Computed values

orthorhombic TlRb2Br3 (space group #71) (on the lattice of K2TlBr3) was studied in RS-DDH, where its calculated band-gap energy equals 5.41 eV.